{"formula": "(100)-oriented β-ZrF₄ surface", "case": "ligand transfer F* + Al(CH3)2(OCH3) → OCH3* + AlF(CH3)2, which hands OCH3 to a top Zr atom (originally bonded to 6 F), 1.54 nm² surface cell", "xc": "rev-vdW-DF2//r2SCAN+rVV10", "remark": "not checked against measurements", "adsorption energy before reaction (negative if bound) [eV]": -2.10, "reaction energy (from the separated reactants to the separated products) [eV]": -0.65, "reaction energy (from the separated reactants to the adsorbed products, before desorption) [eV]": -2.09, "desorption energy of the gaseous product [eV]": 1.44}